Computed values

rev-vdW-DF2 gives N2O adsorbed on Ru(0001) precovered with 4.9 C2H5 per nm² (1.02 nm² cell) (remark: this method missed its lab check on clean surfaces; the layer has a lower arrangement that the search missed; the search may have missed a lower arrangement of the layer) a binding energy to the surface (negative if bound) of -1.25 eV.